- TiO [P-62m]: PBE+rVV10L+U computed bandgap energy 0.00 eV
- epsilon-FeSi [P2<sub>1</sub>3], (0 0 1) surface, 4.4 Å thick: CHGNet 0.3.0 (machine-learned potential) surface energy σ 1.10 J/m2
- Si2GeN4 [P21/m], neutral Ge vacancy, 28-atom cell: r²SCAN net spin magnetic moment per cell 4 μ_B
- WNbSe<sub>3</sub>Te [P3m1], tungsten-site bismuth (BiW), 1-in-4 replacement: RPBE (remark: doubtful: it includes the strain energy of another functional's geometry) substitution energy 2.97 eV